Simulation summary

crystal; symmetry; system; method; result
HfSnS4; C2/m; -; HSE06+D3(BJ); "computed widest gap near the Fermi level 0.941 eV; computed gap between filled and empty levels 0.941 eV"
LiLa2ReO6; P21/c; neutral Li antisite on the La site (Li_La), 40-atom cell; DFT-HSE06; "computed widest gap near the Fermi level 1.631 eV; computed gap between filled and empty levels 1.103 eV; net spin moment of the cell 6 μB; largest spin moment on one atom 1.050 μB"